Within r2SCAN, Ca3Pt6SiB2 (R-3m) is found to have an interband ε2 (0.5 eV) of 83, an interband ε2 (0.75 eV) of 43, an interband ε2 (1 eV) of 32, an interband ε2 (1.25 eV) of 28, an interband ε2 (1.5 eV) of 20 and an interband ε2 (2 eV) of 13.